[r2SCAN+rVV10] As1 La4 Sb2 Se1 in No. 10: G = 37.5 GPa, Young's modulus of elasticity = 94.3 GPa, Poisson coefficient = 0.26, crystallographic density Dx = 6.24 g/cm^3, bulk modulus (K) = 64.9 GPa, A^U = 1.4
[r2SCAN+U] Ac3 Co2 Li1 O9 in No. 164: effective mass of conduction electrons within the a–b plane = 1.2 m_0, me* along c = 1.6 m_0